Within RPBE//rev-vdW-DF2, the reaction Ru(CH2CHCH2)(CH2CHCH)(cod)* → Ru(CH2CHCH2)(cod)* + CH2CHCH* on Ru(0001) (cod: 1,5-cyclooctadiene) (remark: this method puts whole depositions too far uphill) is found to have a reaction energy (each species adsorbed separately) of -0.31 eV. Within optB88-vdW//rev-vdW-DF2, the reaction Mo(CH3)Cp2Cl* + H* → MoCp2Cl* + CH4* on Mo(110) (remark: this method puts whole depositions too far uphill) is found to have a reaction energy (each species adsorbed separately) of 0.32 eV. Within rev-vdW-DF2//r²SCAN+rVV10, the reaction MoF6 → MoF5* + F* (opening one of the surface's Si-O bonds) on methylated a-SiO₂ representing SiOCH, with surface densities of 2.8 nm⁻² for Si-CH₃ and 1.4 nm⁻² for OH (1.45 nm² of surface per supercell) (remark: not checked against measurements; one patch of a glass that a learned potential made; the slab may have a lower form) is found to have a reaction energy (from the separated reactants to the adsorbed products) of -0.41 eV. Within RPBE//rev-vdW-DF2, Me-amd* + NH₃* → HMe-amd* + NH₂* on the Rh(111) surface (HMe-amd: N,N'-dimethylacetamidine, Me-amd: N,N'-dimethylacetamidinate) (remark: not checked against measurements) is found to have a reaction energy (each species adsorbed separately) of 0.65 eV.